| formula | symmetry | system | method | ionization potential [eV] |
|---|---|---|---|---|
| ZnP2 | P41212 | (001) surface, 18.4 Å film | GGA-PBEsol | 5.00 |